B1 CrC, -1.6% (110) biaxial strain; PET-OMat-S (machine-learned potential); E_strain 7.730 meV/atom; half-trace of the in-plane stress tensor (compression negative) -9.357 GPa
Mo4CuGa (I422); PBEsol (remark: without LO-TO splitting); highest Γ-point phonon frequency 319 cm⁻¹
strontium hafnium oxide Sr6HfO8 (Fm-3m, no. 225); HSE06; calculated minimum direct energy gap 5.137 eV
Ti-Re-Pt compound Ti3RePt2 (P4/mmm, no. 123); PBEsol; lowest optical phonon frequency at Γ (imaginary shown as negative) 80.07 cm⁻¹
TiNbCu2Si4 (P4mm); PET-OMAD-S (machine-learned potential); bulk modulus B0 143 GPa
yttrium tantalum selenide Y3TaSe7 (Cmcm, no. 63); BEEF-vdW; enthalpy of formation -1.37 eV/atom
ordered InP0.4As0.6 (I-4m2, no. 119); PBE0; mean atomic volume 27.2 Å3/atom
zirconium tungsten niobium nitride ZrWNb2N4 (P3m1, no. 156); rVV10; DOS near EF (about ±0.2 eV) 0.430 states/eV per atom
Ta-Pd compound Ta3Pd2 (I4/mmm, no. 139), +2% (001) biaxial strain; LDA (remark: doubtful); E_strain 12.02 meV/atom
strontium calcium tin oxide SrCaSn3O8 (Cm, no. 8); mBEEF; mean atomic volume 14.6 Å3/atom
Bi4S3O4 (Amm2, no. 38); SevenNet-l3i5 (machine-learned potential) (remark: without LO-TO splitting); highest Γ-point phonon frequency 469 cm⁻¹
Nb5CN4 (P-6m2, no. 187); MACE-MPA-0 (machine-learned potential); bulk modulus B0 360 GPa
ordered K0.5Na0.5MgSn2O5F (C2/m, no. 12); PBEsol; mean atomic volume 15.8 Å3/atom
titanium niobium silicide Ti2NbSi2 (P4/mbm, no. 127), uniaxial strain ε = +1.5% along [110]; HSE06; DOS near EF (about ±0.2 eV) 0.338 states/eV per atom; E_strain 3.083 meV/atom; uniaxial stress (tension positive) 4.353 GPa
LiNbSO6 (R3, no. 146); PBEsol; C33 333.3 GPa; C44 157.6 GPa; Poisson's ratio νH in the Hill approximation 0.175; polycrystalline longitudinal sound velocity 8.562 km s⁻¹; polycrystalline shear wave velocity 5.372 km s⁻¹; θD from elastic constants 831.1 K
Ba3NiO4 (R-3c); HSE06; lattice constant a 7.835 Å; lattice parameter c 16.64 Å; volumetric mass density 6.021 g/cc; mean nearest-neighbour (NN) spacing 2.279 Å; average distance from Ba to its 7 nearest neighbors 2.802 Å
rutile GeO2 (P42/mnm), +2% uniaxial strain along [110], other dimensions held; r2SCAN; mean nearest-neighbour (NN) spacing 1.881 Å; minimum first-shell distance around Ge 1.874 Å; distance from Ge to its farthest first-shell neighbor 1.954 Å
vanadium cobalt sulfide VCo3S4 (P-43m, no. 215), cell parameters taken from VCo3Se4; LDA (remark: without LO-TO splitting); highest Γ-point phonon frequency 483 cm⁻¹
ordered W0.5Mo1.5Ta0.5Nb0.5 (Cmm2, no. 35); PBEsol; intrinsic resistivity at 300 K 5.6 μΩ·cm
Ba4TlIn3Sb4 (Cm); HSE06; calculated band-gap energy 0.54 eV
TeSe2 (C2, no. 5); optB86b-vdW (remark: doubtful: it relaxed to a cell whose proportions differ from the given one's by over 8%; without LO-TO splitting); highest Γ-point phonon frequency 170 cm⁻¹
VRu2Zn (P4/mmm), -0.5% uniaxial strain along [110]; vdW-DF-cx; DOS near EF (about ±0.2 eV) 0.683 states/eV per atom; Fermi velocity averaged over the Fermi surface 3.534 10⁵ m/s; E_strain 0.309 meV/atom; uniaxial stress (tension positive) -1.413 GPa
aluminum antimonide AlSb (F-43m, no. 216); HSE06; calculated band-gap energy 1.82 eV; vs lab value: band gap = 1.6 eV (300 K)
MoTiCN (P2/m, no. 10); r2SCAN; DOS near EF (about ±0.2 eV) 0.446 states/eV per atom